Calculated properties

amorphous InGaZnO4, O atom (bonded to 2 In and 1 Ga; 3.77 Å from the defect) at an O vacancy holding one H (charge -1; as H on metal; the missing O was bonded to 2 Ga and 1 Zn; nearest metals Zn at 1.6 Å, Ga at 1.8 Å, Ga at 1.9 Å, Zn at 3.2 Å and In at 3.3 Å) by LAK on r2SCAN geometries (remark: such values missed their lab check; a learned potential made the glass; it may ionize in a larger cell; metals trap two of the electrons, and in HSE06 such forms are almost never as stable as charge +1) → ¹⁷O quadrupole coupling C_Q (eQV_zz/h) 4.60 MHz